Simulation summary

a 3-atom Sn cluster on α-cristobalite SiO2(101) with 4.9 single silanols per nm², lowest form found, unreacted with the surface
functional: rev-vdW-DF2
remark: the same calculation in r2SCAN+rVV10 missed its lab check; the program warned about an electronic state; the flat form isn't level
binding energy per atom against free atoms (positive if bound): 2.07 eV

adsorbed Ni cluster of size n = 4 on an isolated MoS₂ monolayer with a 1/16 fraction of S vacancies in its top S plane, most stable configuration found, no reaction with the surface
functional: HSE06+D3(BJ)//r2SCAN+rVV10
remark: the same calculation in r2SCAN+rVV10 missed its lab check
binding energy per atom against free atoms (positive if bound): 3.03 eV

clean Ti-terminated TiN(111) surface with an adsorbed Pd_6 cluster, most stable configuration found, no reaction with the surface
functional: RPBE
remark: the same calculation in r2SCAN+rVV10 missed its lab check; a larger cell may hold a lower, longer shape; the slab's magnetism may be an artefact
binding energy per atom against free atoms (positive if bound): 4.14 eV
energy to split into adsorbed clusters of 4 and 2 atoms: 0.37 eV
energy to split into adsorbed clusters of 3 and 3 atoms: 0.43 eV

Bi4 cluster on H-terminated Si(111) (one H per top Si atom), most stable configuration found, no reaction with the surface
functional: r2SCAN+rVV10
remark: this method missed its lab check
binding energy per atom against free atoms (positive if bound): 2.07 eV
energy to split into adsorbed clusters of 2 and 2 atoms: 3.29 eV

a 2-atom Ru cluster on bare monoclinic HfO2(-111), lowest form found, unreacted with the surface
functional: HSE06+D3(BJ)//r2SCAN+rVV10
remark: the same calculation in r2SCAN+rVV10 missed its lab check; the program warned about an electronic state
binding energy per atom against free atoms (positive if bound): 2.94 eV

clean MgO(100) surface with an adsorbed Sn_4 cluster, most stable configuration found, no reaction with the surface
functional: HSE06+D3(BJ)//r2SCAN+rVV10
remark: the same calculation in r2SCAN+rVV10 missed its lab check; the flat form isn't level
binding energy per atom against free atoms (positive if bound): 2.87 eV
energy to split into adsorbed clusters of 2 and 2 atoms: 1.72 eV

Sn3 cluster adsorbed on monolayer WSe₂, most stable configuration found, no reaction with the surface
functional: rev-vdW-DF2
remark: the same calculation in r2SCAN+rVV10 missed its lab check; the program warned about an electronic state
binding energy per atom against free atoms (positive if bound): 2.19 eV